{"formula": "B20 CoSi", "case": "P = 4 GPa", "xc": "DFT (r2SCAN)", "unit-cell parameter a [Å]": 4.360, "D_calc [g cm⁻³]": 6.972, "mean nearest-neighbour distance [Å]": 2.284, "shortest Co nearest-neighbour distance [Å]": 2.284, "longest Co bond length in the first coordination shell [Å]": 2.683, "ΔV/V [%]": -1.548, "measured": "CoSi (FeSi type (B20), P213) at ambient pressure: a = 4.447 Å (X-ray diffraction); CoSi (cubic, P213) at ambient pressure: density = 6.6 g/cm³"}
{"formula": "B2 AlNi", "case": "constrained to the NiGa lattice", "xc": "PBE+rVV10L", "net magnetic moment μ [μ_B/atom]": 0.0}
{"formula": "ClCu", "sg": "I4₁/amd", "case": "uniaxial strain ε = +2.4% along [100]", "xc": "DFT-PBE", "E(ε) − E(0) [meV/atom]": 0.593, "uniaxial tensile stress (negative in compression) [GPa]": 0.341}
{"formula": "LuN₈O₆Si₆Y₃", "sg": "Cm", "xc": "DFT (r2SCAN)", "remark": "doubtful: it includes the strain energy of another functional's geometry", "formation energy [eV per atom]": -2.4}
{"formula": "Mo₂S₂SeTe", "sg": "P3m1", "case": "-3% (0001) biaxial strain", "xc": "PBE+D3(BJ)", "cell volume per atom [Å^3/atom]": 18}
{"formula": "Li2TaNbO6", "sg": "R3", "case": "-1.5% uniaxial strain along [11-20]", "xc": "DFT-PBEsol", "E(ε) − E(0) [meV/atom]": 1.542, "uniaxial tensile stress (negative in compression) [GPa]": -2.822}
{"formula": "Mo₃S₆Se₂W", "sg": "Cm", "xc": "PBE+D3(BJ)", "remark": "doubtful", "electron effective mass [m_e]": 0.54}
{"formula": "N₂TaZr", "sg": "P-6m2", "xc": "DFT-PBE", "elastic stiffness constant C13 [GPa]": 149.2, "elastic stiffness constant C33 [GPa]": 562.2, "elastic stiffness constant C44 [GPa]": 131.3}
{"formula": "WTi3O8", "sg": "C222", "case": "+3% biaxial strain in the (010) plane", "xc": "SevenNet-l3i5 (machine-learned potential)", "E(ε) − E(0) [meV/atom]": 16.26, "mean biaxial stress (tension positive) [GPa]": 7.250}
{"formula": "AuCu₂Ni₆Sn₃", "sg": "P-3m1", "case": "-1% (0001) biaxial strain", "xc": "PW91", "average DOS within approximately ±0.4 eV of the Fermi level [states/eV per atom]": 0.534}
{"formula": "HfO₈Si₂Sn", "sg": "P3", "xc": "DFT (r2SCAN)", "electron effective mass [m_e]": 1.00}
{"formula": "antiperovskite AlCCo₃", "case": "shear strain of +4.5% between the [110] and [001] directions", "xc": "DFT-PBEsol", "mean nearest-neighbour distance [Å]": 1.984, "shortest C nearest-neighbour distance [Å]": 1.840, "longest C bond length in the first coordination shell [Å]": 1.840}
{"formula": "La₂NiO₆Si", "sg": "P4/mmm", "case": "P = 9 GPa", "xc": "HSEsol", "remark": "not the ground state", "maximum spin magnetic moment on a single atom [Bohr magnetons]": 1.707}
{"formula": "Mg3FeSi2O8", "sg": "Pmc21", "case": "+2.25% uniaxial strain along [010], other dimensions held", "xc": "SevenNet-0 (machine-learned potential)", "E(ε) − E(0) [meV/atom]": 4.309, "uniaxial tensile stress (negative in compression) [GPa]": 5.566}
{"formula": "Al₃N₄Sc", "sg": "Cm", "case": "+1% (100) biaxial strain", "xc": "DFT (r2SCAN)", "cell volume per atom [Å^3/atom]": 11}
{"formula": "cubic Laves phase Al₂La", "xc": "DFT-PBEsol", "Voigt–Reuss–Hill shear modulus [GPa]": 48.32, "Young's modulus (Voigt–Reuss–Hill average) [GPa]": 118.3, "elastic stiffness constant C11 [GPa]": 145.9, "elastic stiffness constant C12 [GPa]": 34.42, "elastic stiffness constant C44 [GPa]": 43.92, "VRH Poisson's ratio": 0.225, "measured": "C11 = 144 GPa"}